{"formula": "tetragonal ordered InP0.25As0.75", "sg": "No. 121", "xc": "PET-OMat-S (machine-learned potential)", "ΔE_f [eV/atom]": -0.23}
{"formula": "rhombohedral PbMgSSe", "sg": "No. 160", "case": "under 6 GPa pressure", "xc": "GW (G0W0 from PBE)", "computed direct gap E_g,dir [eV]": 3.092}